When PtGe$_2$ (Pnnm, no. 58) is calculated with DFT (r2SCAN), the near-Fermi-level density of states (DOS, window half-width ≈ 0.2 eV) is 0.353 states/eV per atom. When rock-salt LaS is calculated with DFT (PBEsol), the near-Fermi-level density of states (DOS, window half-width ≈ 0.2 eV) is 0.542 states/eV per atom and the mean Fermi velocity ⟨v$_F$⟩ is 7.302 10⁵ m/s. We ran DFT (PBEsol) on LiCuF2 (P4/mmm) (remark: doubtful: it relaxed to a cell whose proportions differ from the given one's by over 8%) and found that its near-Fermi-level density of states (DOS, window half-width ≈ 0.2 eV) is 0.187 states/eV per atom and its mean Fermi velocity ⟨v$_F$⟩ is 1.978 10⁵ m/s. We ran DFT (PBE) on MgPdF$_4$ (Cmmm, no. 65) (-1% biaxial strain in the (010) plane) and found that its near-Fermi-level density of states (DOS, window half-width ≈ 0.2 eV) is 0.893 states/eV per atom, its E(ε) − E(0) is 1.832 meV per atom and its direction-averaged in-plane stress σ$_{ip}$ (positive for tension) is -1.956 GPa. We ran DFT (PBE) on CuO (P4$_2$/mmc, no. 131) (-1.5% biaxial strain in the (001) plane) and found that its near-Fermi-level density of states (DOS, window half-width ≈ 0.2 eV) is 0.574 states/eV per atom, its mean Fermi velocity ⟨v$_F$⟩ is 2.869 10⁵ m/s, its E(ε) − E(0) is 3.362 meV per atom and its direction-averaged in-plane stress σ$_{ip}$ (positive for tension) is -2.920 GPa. When AuAl (P4/mmm, no. 123) (on the lattice of AuIn) is calculated with DFT-LDA, the near-Fermi-level density of states (DOS, window half-width ≈ 0.2 eV) is 0.309 states/eV per atom and the mean Fermi velocity ⟨v$_F$⟩ is 11.57 10⁵ m/s. When TiPt3Si4 (Pm) is calculated with LAK, the near-Fermi-level density of states (DOS, window half-width ≈ 0.2 eV) is 0.483 states/eV per atom. We ran DFT (PBE) on θ-TaN (-3% biaxial strain in the (0001) plane) and found that its near-Fermi-level density of states (DOS, window half-width ≈ 0.2 eV) is 0.029 states/eV per atom, its E(ε) − E(0) is 52.06 meV per atom and its direction-averaged in-plane stress σ$_{ip}$ (positive for tension) is -27.17 GPa. We ran LAK on Mg$_3$CuO$_4$ (Pm$\bar{3}$m, no. 221) (+1% biaxial strain in the (001) plane) and found that its near-Fermi-level density of states (DOS, window half-width ≈ 0.2 eV) is 0.174 states/eV per atom. When SrCaAl$_2$O$_6$ (P4/mmm, no. 123) (at 9 GPa) is calculated with SCAN, the near-Fermi-level density of states (DOS, window half-width ≈ 0.2 eV) is 0.599 states/eV per atom. When TaNbC$_2$ (C2/m, no. 12) is calculated with DFT-LDA, the near-Fermi-level density of states (DOS, window half-width ≈ 0.2 eV) is 0.343 states/eV per atom. When GaBNP (P3m1, no. 156) (on the lattice of AlBNP) is calculated with rev-vdW-DF2, the near-Fermi-level density of states (DOS, window half-width ≈ 0.2 eV) is 0.209 states/eV per atom.